According to r2SCAN, a (010)-oriented surface of monoclinic europium zirconium nitride (Eu4ZrN4) (space group C2/c) has a surface energy of 0.67 J/m².

Measurements on Al2Te3 (hexagonal) find a density of 4.5 g/cm³ (298 K). Measurements on Al2Te3 (phase not stated) find a cohesive energy of 3.36 eV per atom (heats of formation). At the r2SCAN level, monoclinic Al2Te3 (aluminum telluride) (space group Cc) shows a density of 4.43 g/cm³, an energy above competing phases of 15 meV/atom and a cohesive energy of 3.34 eV/atom.

According to r2SCAN+rVV10, tetragonal calcium tin telluride (CaSnTe2) (space group P4/nmm) has a density of 5.38 g/cm³, an energy above competing phases of 11 meV/atom and a cohesive energy of 3.75 eV/atom.

According to r2SCAN, the (110) surface of BaIrSi3 (space group I4mm) has a surface energy of 0.95 J/m².

According to r2SCAN, monoclinic intermetallic Co3Pt (space group P2/m) has a volume of 12.1 Å³ per atom.

At the r2SCAN+rVV10 level, tetragonal zinc cobalt selenide (ZnCoSe2) (space group I-42d) shows a bulk modulus of 67 GPa.

At the r2SCAN level, hexagonal technetium carbide (Tc3C2) (space group P6_3/mmc) shows a density of 9.89 g/cm³, an energy above competing phases of 35 meV/atom, a cohesive energy of 6.84 eV/atom and a states at Fermi level of 0.32 per eV per atom.

At the r2SCAN+rVV10 level, monoclinic PtRhSbTe3 (space group P2_1) shows a magnetic moment of 0.00 μB per atom.

According to HSE06, KOsF6 (space group R-3) has a computed band gap of 3.80 eV.

According to r2SCAN, orthorhombic hafnium nickel boride (HfNiB) (space group Pnma) has a density of 11.57 g/cm³, an energy above competing phases of 151 meV/atom, a cohesive energy of 6.37 eV/atom and a states at Fermi level of 0.82 per eV per atom.

According to r2SCAN, tetragonal titanium vanadium oxide (TiVO4) (space group P4_2/m) (remark: the magnetic order is undecided) has a largest atomic moment of 0.84 μB, a magnetisation of 0.16 T and a lead of parallel spins over the best other order of 0.0 meV per magnetic atom.

According to r2SCAN, orthorhombic Na2AlWO5F (space group Imma) has a magnetic moment of 0.00 μB per atom.

According to r2SCAN+rVV10, orthorhombic lead titanium oxide (Pb3Ti2O7) (space group Cmc2_1) has a density of 8.44 g/cm³, an energy above competing phases of 40 meV/atom and a cohesive energy of 5.60 eV/atom.

According to HSE06, tetragonal Zn2GeTe4 (space group I-4) has a computed least direct gap of 1.18 eV and a computed band gap with spin-orbit coupling of 0.68 eV.

According to r2SCAN, tetragonal LiLa3Ta2O8F4 (space group I4_1/a) has a volume of 14.1 Å³ per atom.

According to r2SCAN, hydrogen at an interstitial site in tetragonal calcium nickel boride (CaNi4B4) (space group P4_2/n) has a binding energy of one added H atom of -0.42 eV, a volume that one added H atom takes up of 2.8 Å³ and a change of the cell's net moment with one H atom added of 0.00 μB.